First-principles data

We ran DFT (r2SCAN) on a vacancy on the O sublattice adjacent to a H interstitial defect (V_O–H_i) in HfO4Zr [Pc] (polar orthorhombic phase, Hf and Zr in alternate (001) planes, charge -3, at a 3-fold site of O, C1 symmetry, local vibrational mode: the highest of 3) and found that its change in harmonic wavenumber upon deuteration at the defect's H site is -464.0 1/cm and its H/D wavenumber ratio in the harmonic approximation on deuteration of the defect is 1.408. When a Zn atom (bonded to 4 O; 3.99 Å from the defect) at interstitial H (charge -1; as a hydroxyl; nearest metals Ga at 2.4 Å, Zn at 2.6 Å, In at 2.8 Å, In at 2.9 Å and Ga at 3.2 Å) in amorphous InGaZnO_x (In/Ga/Zn molar ratio 1/4/1) is calculated with LAK on r2SCAN geometries (remark: such values missed their lab check; a learned potential made the glass; metals trap two of the electrons, and in HSE06 such forms are almost never as stable as charge +1), the ⁶⁷Zn C_Q is 33.9 MHz. When gaseous Cl2 is calculated with PBE0-D3(BJ), the Cl-Cl distance is 1.98 Å. When gaseous PtBr2 (name: platinum dibromide) is calculated with r2SCAN-D4//ωB97X-D3(BJ) (remark: the singlet is spin-contaminated, so the true gap is probably about twice this), the electronic energy difference (singlet minus triplet) is 0.22 eV.